Simulation summary

Q: What does DFT-r2SCAN give for Ag2PbS4Zn (space group I-4) (under biaxial strain of -0.5% in the (001) plane)?
A: The energy relative to the unstrained cell is 0.173 meV/atom and the mean in-plane stress, positive in tension is -0.238 GPa.

Task: estimate the DFT-PBEsol result for As2B4PSb (space group Pmm2) (+1% biaxial strain in (100), no Poisson relaxation).
Answer: energy relative to the unstrained cell 3.033 meV/atom and mean in-plane stress, positive in tension 3.458 GPa